Q: What does r2SCAN give for Pt$_7$In$_3$ (space group C2/m, no. 12) (+1.6% [010] uniaxial strain, lateral dimensions fixed)?
A: The mean nearest-neighbour distance is 2.805 Å, the minimum first-shell distance around In is 2.761 Å and the longest In–neighbour distance in the first coordination sphere is 3.153 Å.

Task: estimate the HSE12+SOC result for WSnS4 (space group Cm).
Answer: DOS near E$_F$ (about ±0.2 eV) 0.186 states/eV per atom

Task: estimate the LDA result for CoMn$_7$ (space group Fm$\bar{3}$m, no. 225) (remark: not the ground state; doubtful).
Answer: DOS near E$_F$ (about ±0.2 eV) 1.450 states/eV per atom

Task: estimate the HSE06 result for Mn$_2$CoGe (space group P4/mmm, no. 123) (biaxial ε$_∥$ = +3%, (001) plane) (remark: doubtful: it relaxed to a cell whose proportions differ from the given one's by over 8%).
Answer: cell volume per atom 15 Å³ per atom

Task: estimate the PBEsol+SOC result for full-Heusler Co$_2$FeSi (+1.8% [001]/[110] shear strain).
Answer: total magnetic moment per atom 1.3 μ_B/atom
Experiment gives unstrained Co2FeSi (L2_1, Fm-3m) a saturation moment per atom of 1.5 μB (5 K, bulk, prepared at 1000 C).

Task: estimate the PET-OMat-S (machine-learned potential) result for spinel CoFe$_2$O$_4$ (space group Fd$\bar{3}$m, no. 227).
Answer: cell volume per atom 11 Å³ per atom

Q: What does r2SCAN+rVV10 give for Mo3WTe8 (space group Imm2) (-0.75% biaxial strain in the (010) plane)?
A: The length of lattice vector a is 3.520 Å, the b is 28.53 Å, the unit cell dimension c is 6.097 Å, the density is 8.096 g cm⁻³, the mean nearest-neighbour distance is 2.719 Å and the minimum first-shell distance around Te is 2.719 Å.

Q: What does WC give for Fe3Rh (space group Fm-3m)?
A: The DOS near E$_F$ (about ±0.2 eV) is 0.693 states/eV per atom, the mean Fermi velocity ⟨v$_F$⟩ is 2.643 10⁵ m/s, the spin polarisation near the Fermi level is 3.99 % and the highest spin moment of any atom is 2.804 Bohr magnetons.